1. ThNi3Pd2 (#65): r2SCAN magnetic moment 0.17 μB per atom
2. CsTh2Se6 (#71): r2SCAN magnetic moment 0.00 μB per atom
3. lithium metaborate (#26): PBE magnetic moment 0.00 μB per atom
4. Na3GdO3 (#47): r2SCAN magnetic moment 0.00 μB per atom
5. KAuS2 (#63): r2SCAN magnetic moment 0.00 μB per atom
6. ThNiPN (#129): r2SCAN magnetic moment 0.00 μB per atom
7. Li3Ni2H10 (#69): r2SCAN magnetic moment 0.00 μB per atom
8. Co4S5 (I-4): r2SCAN magnetic moment 0.00 μB per atom
9. SrMn6O12F (#1): r2SCAN (remark: the magnetic order is undecided) magnetic moment 0.55 μB per atom
10. PdTlPb (#64): r2SCAN magnetic moment 0.00 μB per atom
11. NiBe2 (Fddd): PBE magnetic moment 0.00 μB per atom
12. La2FeGaO6 (R-3): r2SCAN magnetic moment 0.00 μB per atom
13. V2Tc2O9 (#71): r2SCAN+U magnetic moment 0.00 μB per atom
14. Mn3Fe2O6 (C2/m): r2SCAN+U magnetic moment 0.45 μB per atom
15. CsNbS2 (#194): HSE06+D3 magnetic moment 0.00 μB per atom
16. AgIn (#62): r2SCAN magnetic moment 0.00 μB per atom
17. CsTi3Bi5 (#191): PBEsol magnetic moment 0.00 μB per atom
18. Co8S7 (#38): r2SCAN magnetic moment 0.00 μB per atom
19. CdHfTeO6 (R3): r2SCAN+D3 magnetic moment 0.00 μB per atom
20. Ba2CdS3 (#62): r2SCAN magnetic moment 0.00 μB per atom
21. Li2CdAl2Te5 (P3m1): HSEsol magnetic moment 0.00 μB per atom
22. LiVF3 (#163): r2SCAN+rVV10 magnetic moment 0.00 μB per atom
23. SrGa4 (I4/mmm): r2SCAN magnetic moment 0.00 μB per atom
24. Cs2Au2BrCl5 (#65): r2SCAN+rVV10 magnetic moment 0.00 μB per atom
25. Y3Sc2Si3 (#193): PBE magnetic moment 0.00 μB per atom
26. BaZn4SiAs2 (#123): r2SCAN magnetic moment 0.00 μB per atom
27. BiRuTcO6 (#163): r2SCAN magnetic moment 0.00 μB per atom
28. Ba2Fe2Al2H13 (#149): r2SCAN magnetic moment 0.00 μB per atom
29. CsSnBrCl2 (P4/mmm): r2SCAN+rVV10 magnetic moment 0.00 μB per atom
30. Ra2WMoO6 (R-3m): r2SCAN+U magnetic moment 0.20 μB per atom
31. Mn2ScTaO6 (#146): r2SCAN magnetic moment 0.00 μB per atom
32. CaN (#12): HSE06 magnetic moment 0.00 μB per atom